HSE06 on r2SCAN geometries run on amorphous InGaZnO4 (a-InGaZnO4), O atom (bonded to 1 Ga and 2 Zn; 3.25 Å from the defect) at an O vacancy (charge +2; the missing O was bonded to 1 In, 1 Ga and 1 Zn; nearest metals In at 2.2 Å, Ga at 2.4 Å, Zn at 2.7 Å, Zn at 2.8 Å and In at 3.2 Å) (remark: such values missed their lab check; a learned potential made the glass) finished: ¹⁷O NMR quadrupolar coupling parameter C_Q = 4.54 MHz